Computed values

Yb3LuO4Cl4 [Pm]; rev-vdW-DF2; mean distance from Yb to its 4 nearest neighbours 2.214 Å; mean distance from Lu to its 4 nearest neighbours 2.221 Å